Computed values

Calculations on an In atom (bonded to 5 O at 2.09 to 2.23 Å) in amorphous In-Ga oxide (In:Ga = 3:1) (defect-free, quenched sample 5) with LAK on r2SCAN geometries (remark: such values missed their lab check, which had only other elements; a learned potential made the glass) yield a nuclear quadrupole interaction constant C_Q(¹¹⁵In) of 120 MHz.
With LAK on r2SCAN geometries, we obtain for an In atom (bonded to 4 O at 2.01 to 2.10 Å) in amorphous In-Zn oxide (In:Zn = 1:3) (defect-free, quenched sample 5) (remark: such values missed their lab check, which had only other elements; a learned potential made the glass) a nuclear quadrupole interaction constant C_Q(¹¹⁵In) of 281 MHz.
Calculations on an In atom (with a share of the trapped electrons; neighbours O at 2.11, 2.18, 2.21 and 2.37 Å; nearest metal In at 2.88 Å; 5.15 Å from the defect) at interstitial H (charge -1; as a hydroxyl; nearest metals Zn at 2.4 Å, Zn at 2.6 Å, Ga at 2.7 Å, In at 2.7 Å and In at 3.0 Å) in amorphous In-Ga-Zn-O (In:Ga:Zn = 3:2:1) with LAK on r2SCAN geometries (remark: such values missed their lab check, which had only other elements; a learned potential made the glass; metals trap two of the electrons, and in HSE06 such forms are almost never as stable as charge +1; includes a lasting rearrangement of the glass) yield a nuclear quadrupole interaction constant C_Q(¹¹⁵In) of 374 MHz and a ηQ of 0.06.
With DFT-r2SCAN, we obtain for an In atom (bonded to 5 O; to 6 O without the defect; 2.44 Å from the defect) at an O vacancy (charge +2; the missing O was bonded to 1 In and 3 Zn; nearest metals Zn at 1.8 Å, Zn at 2.0 Å, Zn at 2.2 Å, In at 2.4 Å and Ga at 3.5 Å) in amorphous In-Ga-Zn-O (In:Ga:Zn = 1:1:4) (remark: such values missed their lab check, which had only other elements; a learned potential made the glass) a nuclear quadrupole interaction constant C_Q(¹¹⁵In) of -246 MHz and a ηQ of 0.77.
With r2SCAN with semicore states, we obtain for an In atom (bonded to 6 O at 2.09 to 2.45 Å) in amorphous In-Zn-O with In:Zn = 5:1 (defect-free, melt-quenched sample 3) (remark: such values missed their lab check, which had only other elements; a learned potential made the glass) a nuclear quadrupole interaction constant C_Q(¹¹⁵In) of -344 MHz.
With DFT-r2SCAN, we obtain for an In atom (bonded to 5 O; 3.08 Å from the defect) at interstitial H (charge -1; as a hydroxyl; nearest metals Zn at 2.4 Å, Zn at 2.5 Å, Zn at 2.8 Å, Zn at 2.8 Å and Zn at 2.8 Å) in amorphous In-Zn oxide (In:Zn = 1:1) (remark: such values missed their lab check, which had only other elements; a learned potential made the glass; it may ionize in a larger cell; metals trap two of the electrons, and in HSE06 such forms are almost never as stable as charge +1) a nuclear quadrupole interaction constant C_Q(¹¹⁵In) of -175 MHz and a ηQ of 0.80.
Calculations on an In atom (bonded to 5 O; 3.35 Å from the defect) at an O vacancy (charge 0; the missing O was bonded to 2 Ga; nearest metals Ga at 1.6 Å, Ga at 1.7 Å, Ga at 2.6 Å, In at 3.3 Å and In at 3.5 Å) in amorphous In-Ga oxide (In:Ga = 1:2) with HSE06 on r2SCAN geometries (remark: such values missed their lab check, which had only other elements; a learned potential made the glass) yield a nuclear quadrupole interaction constant C_Q(¹¹⁵In) of 266 MHz.
With DFT-r2SCAN, we obtain for an In atom (bonded to 4 O; 3.86 Å from the defect) at an O vacancy (charge 0; the missing O was bonded to 1 In and 2 Ga; nearest metals Ga at 1.5 Å, Ga at 1.8 Å, In at 2.9 Å, In at 2.9 Å and Zn at 3.2 Å) in amorphous In-Ga-Zn-O (In:Ga:Zn = 1:2:1) (remark: such values missed their lab check, which had only other elements; a learned potential made the glass) a nuclear quadrupole interaction constant C_Q(¹¹⁵In) of 193 MHz and a ηQ of 0.72.
With LAK on r2SCAN geometries, we obtain for an In atom (bonded to 5 O; to 6 O without the defect; 2.44 Å from the defect) at an O vacancy (charge +2; the missing O was bonded to 2 In and 1 Ga; nearest metals Ga at 2.0 Å, In at 2.4 Å, In at 2.4 Å, Zn at 3.1 Å and Ga at 3.3 Å) in amorphous In-Ga-Zn oxide (In:Ga:Zn = 2:1:2) (remark: such values missed their lab check, which had only other elements; a learned potential made the glass) a nuclear quadrupole interaction constant C_Q(¹¹⁵In) of -251 MHz.
Calculations on an In atom (with a share of the trapped electrons; neighbours O at 2.14, 2.15, 2.24, 2.37 and 2.50 Å; nearest metal In at 2.77 Å; 2.98 Å from the defect) at interstitial H (charge -1; as a hydroxyl; nearest metals Ga at 2.4 Å, In at 2.7 Å, In at 2.8 Å, Ga at 2.8 Å and In at 3.0 Å) in amorphous In-Ga-O with In:Ga = 2:1 with LAK on r2SCAN geometries (remark: such values missed their lab check, which had only other elements; a learned potential made the glass; it may ionize in a larger cell; metals trap two of the electrons, and in HSE06 such forms are almost never as stable as charge +1) yield a nuclear quadrupole interaction constant C_Q(¹¹⁵In) of -234 MHz and a ηQ of 0.16.
With r2SCAN with semicore states, we obtain for an In atom (bonded to 6 O at 2.20 to 2.34 Å) in amorphous In-Ga-Zn-O (In:Ga:Zn = 2:3:1) (defect-free, melt-quenched sample 7) (remark: such values missed their lab check, which had only other elements; a learned potential made the glass; the sign means little, as η is near 1) a nuclear quadrupole interaction constant C_Q(¹¹⁵In) of -169 MHz.
Calculations on an In atom (bonded to 6 O and 1 H; to 6 O without the defect; 2.19 Å from the defect) at interstitial H (charge -1; as H on metal; nearest metals Zn at 1.6 Å, In at 2.2 Å, Zn at 2.4 Å, In at 3.1 Å and Zn at 3.1 Å) in amorphous In-Zn-O with In:Zn = 1:2 with LAK on r2SCAN geometries (remark: such values missed their lab check, which had only other elements; a learned potential made the glass; usually not the lowest form at this charge) yield a nuclear quadrupole interaction constant C_Q(¹¹⁵In) of -117 MHz.